{"compound": "Bi2Sb2STe2Se3", "space_group": "Cm", "method": "PBE+D3(BJ)", "formation energy [eV/atom]": -0.30}
{"compound": "ScInGe2O7", "space_group": "C2", "method": "WC", "formation energy [eV/atom]": -2.17}
{"compound": "Na4TiSnO6", "space_group": "C2", "method": "MACE-MPA-0 (machine-learned potential)", "formation energy [eV/atom]": -2.18}
{"compound": "Hf4PtS8Se2", "space_group": "Cm", "system": "sheet, 1 layer", "method": "PBE+D3(BJ)", "formation energy [eV/atom]": -1.24}
{"compound": "Ni12AlGeSi2", "space_group": "I4/mmm", "method": "PBE", "formation energy [eV/atom]": -0.41}
{"compound": "Pb3S2Se", "space_group": "P-3m1", "method": "SevenNet-0 (machine-learned potential)", "formation energy [eV/atom]": -0.55}
{"compound": "Si4Sn3Ge", "space_group": "P-43m", "method": "PBE", "formation energy [eV/atom]": 0.14}
{"compound": "α-tin monoxide", "space_group": "P4/nmm", "experiment": "formation enthalpy -1.483 eV/atom (298 K)", "method": "r2SCAN+D3(BJ)", "remark": "doubtful: it includes the strain energy of another functional's geometry", "formation energy [eV/atom]": -1.46}
{"compound": "Ge8S2Te5Se", "system": "two-dimensional (2D) nanosheet", "method": "PBEsol", "formation energy [eV/atom]": -0.06}
{"compound": "BaFe2S4", "space_group": "I4/m", "method": "r2SCAN+rVV10", "remark": "doubtful: it includes the strain energy of another functional's geometry", "formation energy [eV/atom]": -0.94}
{"compound": "Sn2Pt2S3Se5", "space_group": "Pm", "system": "two-dimensional (2D) nanosheet, 1L", "method": "rev-vdW-DF2", "remark": "doubtful: it includes the strain energy of another functional's geometry", "formation energy [eV/atom]": -0.33}
{"compound": "PbSn3O8", "space_group": "Cmmm", "method": "TPSS", "remark": "doubtful: it includes the strain energy of another functional's geometry", "formation energy [eV/atom]": -1.57}